First-principles data

the reaction CH3C* → CH3* + C* on Mo/Si-terminated tetragonal MoSi2(110); rev-vdW-DF2 (remark: this method missed its lab check); E_TS − E_IS, with the adsorbed reactant as initial state 1.83 eV
the reaction (CH3)2NNH2* → CH3N(CH2)NH2* + H* on Ir(111) precovered with 2.5 Me-amd per nm², 1.61 nm² cell, Me-amd: N,N'-dimethylacetamidinate; rev-vdW-DF2 (remark: this method missed its lab check on clean surfaces' barriers); E_TS − E_IS, with the adsorbed reactant as initial state 0.76 eV
reaction Ta(NH2)Cp(CO)3* → TaCp(CO)3* + NH2* on N-terminated ε-TaN(10-11); optB88-vdW//rev-vdW-DF2 (remark: the same calculation in rev-vdW-DF2 missed its lab check); E_TS − E_IS, with the adsorbed reactant as initial state 0.00 eV
*RhCl(CO)2 → *Rh(CO)2 + *Cl on Rh(111) predosed with zinc to 15.9 atoms nm⁻², simulation cell of 1.01 nm² in the surface plane; optB88-vdW//rev-vdW-DF2 (remark: the same calculation in rev-vdW-DF2 missed its lab check on clean surfaces' barriers; it may split as it lands); E_TS − E_IS, with the adsorbed reactant as initial state 0.06 eV